Simulation summary

Calculations on lithium thallium aluminum sulfide (Li2TlAlS4) (I-42m) with DD-r²SCANH with spin-orbit coupling yield an excess of the least direct gap over the band gap by DD-r2SCANH of 0.03 eV.